dissociation of SiIN(CH3)2* into SiN(CH3)2* and I* on the Si-terminated HfSi(210) surface (lattice parameters b < c < a) by r2SCAN+rVV10//rev-vdW-DF2 (remark: not checked against measurements) -> reaction energy for separately adsorbed reactants and products -0.19 eV